- perovskite-type CaTiO3 in which tin replaces 6 of the titanium atoms in 8 formula units, one quasi-random cell, stress-free, space group P21: PBEsol (remark: not checked against measurements) calculated band gap 3.0 eV